DFT results

formula & space group & system & functional & remark & result \\
\hline
tin sesquiselenide (101) surface & Pnma, no. 62 & terminated by Sn over a half-occupied layer of Se and Se & r²SCAN+rVV10 & - & change in distance of the outermost Sn atoms from the slab midplane on relaxation -0.12 Å \\
Tb3WO6(BO3) & P63, no. 173 & W_{i} & HSE06 & further charges may be stable; 4f levels left out & transition level ε(+6/+5) measured from the VBM 1.54 eV; transition level ε(+6/+5) measured down from the CBM 3.32 eV; transition level ε(+5/+4) measured from the VBM 1.81 eV; transition level ε(+5/+4) measured down from the CBM 3.05 eV; transition level ε(+4/+3) measured from the VBM 2.76 eV; transition level ε(+4/+3) measured down from the CBM 2.10 eV \\
C12H8MnN4S2 (110) surface & C2/c, no. 15 & terminated by 2 H (out of C3H2NS) over 2 C, C2H2, CNS, H, H, CH, C3NS (out of C3H2NS) and C, from the bulk band edges & HSE06 & - & valence band maximum below the vacuum level 5.3 eV \\
Cu2MoS4 & P-42m & Mo vacancy, in the growth that favours it most & r²SCAN+rVV10 with HSE06 band edges & - & E_form (EF at midgap) 1.95 eV \\